Computed values

compound, symmetry, theory, remark, result
TiRu4In, F-43m, MS-B86bl, -, V/N 15.6 Å3/atom
CaGa2S4, I4/m, mBEEF, doubtful: it includes the strain energy of another functional's geometry, enthalpy of formation -1.19 eV per atom